- orthorhombic Sc2ZrNi4Si4 in Immm, gallium at the silicon position (6-fold site), substitution level 1/16: r²SCAN lattice constant a 3.827 Å, lattice constant b 6.425 Å, lattice constant c 12.62 Å, mean distance from the doped site to its 6 nearest neighbours 2.414 Å, change in volume per atom 0.522 %
- tetragonal Zr2TiNi4Sb4 in I-42m, neutral antisite titanium on the zirconium sublattice, 33 atoms/cell: DD-RSH-CAM computed widest gap near the Fermi level 0.390 eV, computed gap between filled and empty levels 0.390 eV
- trigonal InGa2N2As in P3m1, neutral antisite arsenic on the indium sublattice (site 1 of 2), 48 atoms/cell: HISS (remark: doubtful) net spin moment of the cell 0.500 μB, largest spin moment on one atom 0.046 μB
- Al3BN2P2 in P3m1, (11-20) surface, 6.6 Å film: GGA-PBEsol ionization energy 5.20 eV
- trigonal HfZr2SnS8 in P3m1, bromine at the sulfur position (site 1 of 8), substitution level 1/24: r2SCAN+D3(BJ) (remark: doubtful) substitution energy 0.29 eV
- MoCr, (110)-cut slab, thickness ≈ 10 Å, Ti substituted for the outermost Cr: GGA-PBEsol work function 4.83 eV
- cubic RbBaHgBi in F-43m, (110) surface plane, 8.9 Å thick layer: HSE surface energy 0.30 J/m2
- tetragonal Mg5IrPd4 in P4/mmm, platinum at the iridium position, substitution level 1/4: PET-OMat-S (machine-learned potential) substitution energy -1.08 eV
- LiNbO3-type MgTiO3 in R3c, (11-20) surface, 10.1 Å film: r²SCAN electron affinity 4.02 eV
- monoclinic CuAgAl2O4 in P2/m: r²SCAN energy of mixing from CuAlO2 and AgAlO2 in the R-3m structure 16.31 meV/atom
- orthorhombic CdZn2O3 in Cmc2_1: SCAN+rVV10 hole mass (harmonic mean over directions) 0.365 m_e
- Fe3Ga2, (10-11)-cut slab, film thickness ~8 Å: r²SCAN density of states within about 0.2 eV of the Fermi level 0.566 states/eV per atom, spin polarisation near the Fermi level -33.37 %, largest spin moment on one atom 2.838 μB
- tetragonal Hf2Pt2InSb in I-42d: HSE computed band gap 1.21 eV
- KZn2BO3Br2 in R32, As substituting for O, 1 in 12: DD-RSH-CAM computed gap between filled and empty levels 3.856 eV, net spin moment of the cell 1 μB, largest spin moment on one atom 0.263 μB
- Ga2SnTe in I-42d: rev-vdW-DF2 (remark: doubtful: the k-points may have missed a band edge, or a crossing of bands) computed gap between filled and empty levels 0.051 eV
- orthorhombic ScAgSnS3 in Cmcm, (010) surface plane, 20.5 Å thick layer: HISS computed smallest direct gap 2.275 eV
- hexagonal CaHg2 in P6/mmm, neutral mercury monovacancy, 36-atom simulation cell, Hg-rich chemical potentials: r²SCAN formation energy 1.18 eV
- ZrSnS2Se2 in Cc, Al substituting for Sn, 1 in 4: AM05 computed gap between filled and empty levels 0.000 eV
- MgCdSSe in Pmc21, (010) surface, 7.2 Å film: r2SCAN+D4 electron affinity 3.92 eV
- YLuGe2O7 in C2, neutral Ge vacancy, 33-atom cell: GGA-PBEsol mean outward shift of the defect site's first shell of neighbours 0.248 Å, largest shift of a host atom 0.851 Å
- tetragonal Ti3As in I-4, germanium at the arsenic position, doped with 25% germanium: HSE density of states within about 0.4 eV of the Fermi level 0.494 states/eV per atom
- tetragonal La2Au3Al4Ge in P-4m2, neutral lanthanum interstitial, relative to the pure elements, supercell of 30 atoms: r2SCAN+D3(BJ)+SOC (remark: doubtful: it includes the strain energy of another functional's geometry) formation energy 2.92 eV
- monoclinic SrZnF5 in C2/c, sodium at the strontium position, substitution level 1/4: HSE (remark: doubtful: the average over energy may be far from the value at the Fermi level itself, and can even change the other way) density of states within about 0.4 eV of the Fermi level 0.387 states/eV per atom
- CrIrNi, (010)-cut slab, film thickness ~8 Å, plane indexed on the ordered lattice: HISS density of states within about 0.2 eV of the Fermi level 0.509 states/eV per atom